Calculated properties

- Si/Ti-terminated TiSi(210) with one Si atom 0.7 Å below the surface replaced by Br, cell axes ordered b < c < a, Br displaced from the lattice site after relaxation: rev-vdW-DF2 height of Br above the clean surface's top atoms 0.91 Å, displacement of Br from the lattice site 1.68 Å, distance from Br to the nearest Ti 2.62 Å, distance from Br to the nearest Si 3.13 Å, Bader charge of Br -0.65 e, largest displacement of a host atom 0.17 Å
- Br in place of one Si atom 4.6 Å below the Si/Ti-terminated C54-TiSi2(131) surface, axes a < b < c: rev-vdW-DF2 height of Br above the clean surface's top atoms -4.50 Å, displacement of Br from the lattice site 0.09 Å, distance from Br to the nearest Ti 2.54 Å, distance from Br to the nearest Si 2.81 Å, Bader charge of Br -0.72 e, largest displacement of a host atom 0.42 Å